Simulation summary

Task: estimate the HSE06 on r2SCAN+rVV10 geometries result for monoclinic HfO₂ (P21/c) (σij = 0 for all components) (remark: not checked against measurements).
Answer: total energy difference with respect to the polar Pca2_1 polymorph -69.3 meV per formula unit

Task: estimate the DFT-PBEsol result for monoclinic HfO₂, space group P21/c, doped with indium (6.25% of cation sites) and containing 1.56% compensating oxygen vacancies (zero stress, one Hf₃₀In₂O₆₃ special quasirandom structure (SQS)) (remark: not checked against measurements).
Answer: total energy difference with respect to the polar Pca2_1 polymorph -57.0 meV per formula unit